Within r2SCAN molecular dynamics, one impact of a neutral 25 eV Xe atom on Mo(110)-(2×1)-O, 0.5 ML O in threefold hollow sites (normal incidence, aimed 0.1 Å from the highest Mo atom, on a line passing 1.77 Å from O 1.1 Å above the top and 1.78 Å from O 1.1 Å above the top, slab at 0 K, depth measured below the host's highest atom, negative above it) (remark: one trajectory, not a mean) is found to have a rise in potential energy 486.2 fs into the simulation of 8.61 eV and a rise in potential energy 654.2 fs into the simulation of 6.02 eV. The recoil ejection of AlF from the surface of rearranged form of amorphous Al2O3 with F, then modified (O replaced by 2 F: 5.4 per nm²) (kick along the outward normal to the group AlF as a whole with ligands that it shared with its neighbours, which has 1 Al-O, 3 Al-F and 1 F-Al bonds to the surface and whose Al lies 2.14 Å below the highest atom, 1.11 nm² cell at 0 K, one trajectory after a recoil of 13.33 eV) was studied in r2SCAN molecular dynamics (remark: a learned potential made the glass), where its rise in potential energy 91.34 fs into the simulation equals 7.76 eV, its rise in potential energy 117.52 fs into the simulation equals 7.13 eV and its rise in potential energy 278.93 fs into the simulation equals 8.67 eV. Within r2SCAN molecular dynamics, the recoil ejection of Ti from the surface of O-substituted TiN(100) (11.2 O per nm² on N sites), initially bare (Ti atom 0.88 Å below the topmost atom, with 5 Ti-O bonds to the surface, 5.955 eV recoil along the outward surface normal, 0.71 nm² cell, 0 K, single trajectory) is found to have a rise in potential energy 117.3 fs into the simulation of 4.78 eV, a rise in potential energy 153.79 fs into the simulation of 4.98 eV and a rise in potential energy 198.7 fs into the simulation of 5.03 eV. Within r2SCAN molecular dynamics, the recoil ejection of HfCl from the surface of reconstruction of clean monoclinic HfO2(001) in which 2 Cl were then put in place of O at 5.7 per nm² (outward normal recoil of the entire HfCl group, E = 10.42 eV (2 Hf-O + 3 Hf-Cl bonds to the substrate, Hf depth 2.26 Å from the topmost atom), 1.06 nm² lateral cell, 0 K, 1 trajectory) (remark: may be off, as the trajectory didn't conserve energy well) is found to have a rise in potential energy 17.04 fs into the simulation of 1.42 eV, a rise in potential energy 38.04 fs into the simulation of 3.79 eV, a rise in potential energy 63.63 fs into the simulation of 5.58 eV, a rise in potential energy 103.21 fs into the simulation of 6.85 eV, a rise in potential energy 161.8 fs into the simulation of 6.29 eV and a rise in potential energy 239.96 fs into the simulation of 7.12 eV. One impact of a neutral 50 eV Ar atom on clean Si0.5Ge0.5(100)-p(2×2) surface with buckled dimers (impinging along the normal, 0.1 Å from the highest Si atom, its line 0.10 Å from an Si 0.9 Å down and 1.97 Å from an Ge 3.1 Å down, 0 K slab, depth counted downward from the host's highest atom, negative above it) was studied in r2SCAN molecular dynamics (remark: one trajectory, not a mean), where its rise in potential energy 31.1 fs into the simulation equals 8.70 eV, its rise in potential energy 55.5 fs into the simulation equals 17.77 eV, its rise in potential energy 109.6 fs into the simulation equals 27.81 eV, its rise in potential energy 160.9 fs into the simulation equals 28.56 eV, its rise in potential energy 228.9 fs into the simulation equals 26.86 eV and its rise in potential energy 288.9 fs into the simulation equals 23.24 eV. Within r2SCAN molecular dynamics, the recoil ejection of I from the surface of initially bare Cu(111), then modified (added I: 4.6 per nm²) (kick along the outward normal to the I atom, which has 3 I-Cu bonds to the surface and is outermost, 0.66 nm² cell at 0 K, one trajectory after a recoil of 3.092 eV) is found to have a rise in potential energy 24.76 fs into the simulation of 0.46 eV, a rise in potential energy 53.92 fs into the simulation of 1.15 eV, a rise in potential energy 88.66 fs into the simulation of 1.77 eV, a rise in potential energy 124.53 fs into the simulation of 2.17 eV, a rise in potential energy 178.34 fs into the simulation of 2.47 eV and a rise in potential energy 250.08 fs into the simulation of 2.56 eV. The recoil ejection of H from the surface of 4H-SiC(0001), with one OH on each top Si atom (outermost H atom with 1 H-O bond to the surface, 6.218 eV recoil along the outward surface normal, 0.98 nm² cell, 0 K, single trajectory) was studied in r2SCAN molecular dynamics, where its rise in potential energy 1.63 fs into the simulation equals 1.56 eV, its rise in potential energy 3.71 fs into the simulation equals 3.94 eV, its rise in potential energy 8.23 fs into the simulation equals 5.31 eV, its rise in potential energy 16.05 fs into the simulation equals 5.42 eV, its rise in potential energy 23.72 fs into the simulation equals 5.35 eV and its rise in potential energy 32.22 fs into the simulation equals 5.42 eV. Within r2SCAN molecular dynamics, the recoil ejection of WF from the surface of initially adsorbate-free W(110) slab with F added at an areal density of 7.1 nm⁻² (outward normal recoil on the WF moiety as a whole, bridging ligands shared with neighbours included, surface coordination 10 W-W/1 W-F/1 F-W, W 1.55 Å down from the highest atom, 0.85 nm² surface cell, 0 K, 11.99 eV, one trajectory) is found to have a rise in potential energy 180.44 fs into the simulation of 9.44 eV and a rise in potential energy 249.09 fs into the simulation of 9.28 eV. The recoil ejection of SiCl from the surface of Si(100)-(2×1), with one H on each dimer atom, then modified (H replaced by Cl: 1.7 per nm²) (kick along the outward normal to the group SiCl as a whole, which has 3 Si-Si bonds to the surface and whose Si lies 1.95 Å below the highest atom, 1.18 nm² cell at 0 K, one trajectory after a recoil of 10.16 eV) was studied in r2SCAN molecular dynamics, where its rise in potential energy 9.44 fs into the simulation equals 0.97 eV, its rise in potential energy 19.55 fs into the simulation equals 2.86 eV, its rise in potential energy 32.52 fs into the simulation equals 4.90 eV, its rise in potential energy 47.51 fs into the simulation equals 6.13 eV, its rise in potential energy 65.11 fs into the simulation equals 6.94 eV and its rise in potential energy 87.11 fs into the simulation equals 7.46 eV. One impact of a neutral 5 eV F atom on free monolayer of h-BN (incident along the normal, aimed at a point 0.1 Å from the highest B atom, on a line that passes 0.10 Å from B at the top and 1.38 Å from N at the top, slab at 0 K, depths below the host's highest atom, negative above it) was studied in r2SCAN molecular dynamics (remark: one trajectory, not a mean), where its rise in potential energy 1.2 fs into the simulation equals -0.42 eV, its rise in potential energy 9.7 fs into the simulation equals -0.55 eV, its rise in potential energy 18 fs into the simulation equals -0.76 eV, its rise in potential energy 26.5 fs into the simulation equals 3.30 eV, its rise in potential energy 32.4 fs into the simulation equals 0.35 eV and its rise in potential energy 54.7 fs into the simulation equals 1.77 eV. Within r2SCAN molecular dynamics, one impact of a neutral 25 eV Ar atom on GaN(0001) with 75% of a monolayer of Cl, counted per top Ga atom (θ = 0°, impact point 0.1 Å from the topmost atom, Cl, trajectory 0.13 Å from Cl sitting 2.1 Å above the top and 0.40 Å from top-level Ga, T = 0 K, depth measured downward from the host's top atom, negative above it) (remark: the total energy wasn't well conserved; one trajectory, not a mean) is found to have a rise in potential energy 60.6 fs into the simulation of 10.48 eV, a rise in potential energy 79.4 fs into the simulation of 12.21 eV, a rise in potential energy 98.4 fs into the simulation of 12.72 eV, a rise in potential energy 118 fs into the simulation of 16.18 eV, a rise in potential energy 160.1 fs into the simulation of 12.72 eV and a rise in potential energy 494.4 fs into the simulation of 8.19 eV. Within r2SCAN molecular dynamics, one impact of a neutral 5 eV Cl atom on bare Ru(0001) (incident along the normal, on a line that passes 0.77 Å from Ru at the top and 1.30 Å from Ru 2.0 Å below the top, slab at 0 K, depths below the host's highest atom, negative above it) (remark: the total energy wasn't well conserved; one trajectory, not a mean) is found to have a rise in potential energy 61 fs into the simulation of -1.22 eV, a rise in potential energy 73.5 fs into the simulation of -1.07 eV, a rise in potential energy 131.1 fs into the simulation of -0.29 eV, a rise in potential energy 190.3 fs into the simulation of -1.38 eV, a rise in potential energy 238.2 fs into the simulation of -0.75 eV and a rise in potential energy 369 fs into the simulation of 0.07 eV. Within r2SCAN molecular dynamics, the recoil ejection of MoF from the surface of monolayer of MoS2, then modified (S replaced by F: 1.4 per nm²) (kick along the outward normal to the group MoF as a whole with ligands that it shared with its neighbours, which has 5 Mo-S and 2 F-Mo bonds to the surface and whose Mo lies 1.58 Å below the highest atom, 1.40 nm² cell at 0 K, one trajectory after a recoil of 15.72 eV) is found to have a rise in potential energy 109.09 fs into the simulation of 9.31 eV, a rise in potential energy 132.84 fs into the simulation of 10.98 eV, a rise in potential energy 158.99 fs into the simulation of 11.79 eV, a rise in potential energy 191.4 fs into the simulation of 11.18 eV, a rise in potential energy 230.63 fs into the simulation of 12.12 eV and a rise in potential energy 282.94 fs into the simulation of 11.72 eV. One impact of a neutral 25 eV Ar atom on NH2/NH-bearing β-Si3N4(0001) (6.0 and 6.0 per nm² respectively) after 4.0 exchanges per nm² of NH2 for Cl (normal impact, in-plane distance from the aim point 1.45 Å for Cl (height 0.3 Å) and 1.65 Å for H (depth 0.8 Å), sample at 0 K, depths referenced to the topmost host atom, negative outward) was studied in r2SCAN molecular dynamics (remark: one trajectory, not a mean), where its rise in potential energy 303.1 fs into the simulation equals 7.37 eV and its rise in potential energy 465 fs into the simulation equals 4.05 eV. The recoil ejection of Br from the surface of initially bare Al(110), then modified (added Br: 17.8 per nm²) (kick along the outward normal to the Br atom, which has 1 Br-Al bond to the surface and is outermost, 0.90 nm² cell at 0 K, one trajectory after a recoil of 5.424 eV) was studied in r2SCAN molecular dynamics, where its rise in potential energy 168.86 fs into the simulation equals 3.07 eV, its rise in potential energy 200.03 fs into the simulation equals 3.19 eV, its rise in potential energy 261.52 fs into the simulation equals 2.37 eV and its rise in potential energy 292.68 fs into the simulation equals 2.86 eV.